Simulation summary

[ωB97X-D3(BJ)] gaseous SnCl2(SMe2)⁺, doublet, cation of: dichloro(dimethyl sulfide)tin: Hirshfeld spin population on the dimethyl sulfide ligand = 0.14